Computed values

Task: estimate the rev-vdW-DF2//r²SCAN+rVV10 result for HfCl4 adsorbed on a full inhibitor layer of HCOOH (bound by HCOOH → CHO2* + ½ H2; 7.4 per nm²) on W(110) (clean surface) (in-plane cell area 1.48 nm²) (remark: not checked against measurements).
Answer: adsorption energy for molecular (undissociated) adsorption, negative if favorable -1.43 eV

Task: estimate the ωB97M-V//ωB97X-D3(BJ) result for gaseous Ni(CO)2(NMe3) (name: dicarbonyl(trimethylamine)nickel).
Answer: nickel 3d content of the orbital vacated by vertical electron removal 77 %, carbon 2p content of the orbital vacated by vertical electron removal 7 %, carbon 2s content of the orbital vacated by vertical electron removal 5 %, oxygen 2p content of the orbital vacated by vertical electron removal 4 % and r_rms (ionized orbital, vertical ionization) 1.2 Å

Task: estimate the ωB97M-V//ωB97X-D3(BJ) result for the gas-phase dissociative ionization e⁻ + TaOI → TaI + O⁺ + 2 e⁻ (remark: not checked against measurements; a ground state's spin is unsure).
Answer: thermochemical threshold E_th(0 K) 22.03 eV

Q: What does rev-vdW-DF2 give for the reaction SiHN(CH3)2* → SiN(CH3)2* + H* on Si/Ti-terminated C54-TiSi2(131) (axes a < b < c) (remark: this method missed its lab check)?
A: The activation energy from the adsorbed reactant is 0.49 eV.